Computed values

MgSrAu2Zn2 (space group P-3m1, #164) by SCAN+rVV10 => density of states within about 0.2 eV of the Fermi energy 0.385 states/eV per atom
Na2LiRhCl6 (space group R3, #146), [0001] axis strained uniaxially by +0.8% by r2SCAN meta-GGA => atomic volume 23.8 Å^3/atom
NbOCl2Br (space group C2/m), at 8 GPa by r2SCAN+D3(BJ) => calculated bandgap 2.20 eV
In3Al2AsN2P2 (space group Cm) by DFT (PBEsol) => atomic volume 19.1 Å^3/atom
CoIrSi4 (space group R-3m, #166) by DFT (PBEsol) => B0 187 GPa
yttrium sulfofluoride (space group Pnma, #62), ε_biax = -3% in the (001) plane by M08-SO => calculated min. direct gap 6.834 eV
Sr4O3 (space group P-43m, #215) by AM05 => atomic volume 25.7 Å^3/atom
Ta3Rh5 (space group Amm2, #38) by PET-MAD-S 1.6 (machine-learned potential) => atomic volume 15.1 Å^3/atom